DFT results

Q: What does r2SCAN molecular dynamics give for the Te primary knock-on atom (PKA) in diantimony tritelluride (tetradymite, CN = 6 (Sb), 140-atom cell, T = 0 K, r2SCAN+rVV10 cell parameters, knock-on direction ≈3° off [11-20] and 45° off the line to a bonded neighbour, straight path missing the Te atom 4.3 Å ahead by 0.2 Å) (remark: not checked against measurements; may depend on the cell's size, as an interstitial ended nearer an image of its vacancy; from the kinematics of one head-on collision with a free atom)?
A: The minimum Xe ion energy to give the threshold recoil (for any lasting damage) is 21.6 eV and the minimum electron energy to give the threshold recoil (for any lasting damage) is 732 keV.